According to DFT-HSE06, ordered CaBiO₂I₀.₂₅Br₀.₂₅Cl₀.₅ (space group Cm, no. 8) (remark: doubtful: the cell and its end members may not have kept one structure) has an energy of mixing from Ca4Bi4O8IBr3 and Ca4Bi4O8ICl3 in the Cm structure of 1.922 meV/atom.